At the r2SCAN level, Ni2AuAg (space group Fm-3m) shows a formation enthalpy of 0.21 eV/atom. At the PBEsol level, Cd2Y (space group Fd-3m) (on the lattice of Mg2Y) shows an electron-phonon coupling constant λ of 0.731 and an electronic mean free path at T = 300 K of 2.318 nm. According to r²SCAN+rVV10, InFeB2O6 (space group R-3) (remark: not the ground state) has a net magnetization of 0.50 μ_B/atom. According to rVV10, WO2Cl2 (space group Pmc21) (-2% biaxial strain in the (100) plane) has a lowest Γ-point phonon frequency excluding acoustic modes (imaginary reported as negative) of 32.62 1/cm. At the HSE06 level, Ca3SiO5 (space group P-43m) shows a ν_VRH of 0.318, a longitudinal wave speed cL in a polycrystal of 7.424 km s⁻¹, a transverse sound velocity vt of the polycrystalline aggregate of 3.838 km s⁻¹ and a ΘD (elastic) of 534.7 K. According to OFR2, AlO (space group I4/mmm) has a calculated Eg of 2.78 eV. At the PET-OMAD-S (machine-learned potential) level, In2BP3 (space group I-4m2) (-3.6% biaxial strain in the (001) plane) shows a strain energy of 22.15 meV per atom and a mean biaxial stress (tension positive) of -5.184 GPa. According to optB88-vdW, SnReS4 (space group Cm) has a volume per atom of 21.1 Å3/atom.